Computed values

formula & symmetry & method & remark & energy of mixing from Ta2O5 and Nb2O5 in the Pbam structure [meV/atom] \\
\hline
monoclinic ordered Ta1.5Nb0.5O5 & Pm, monoclinic & PBEsol & doubtful: it includes the strain energy of another functional's geometry & 0.580 \\
TaNb3O10 & Pm & PBE & - & 0.822 \\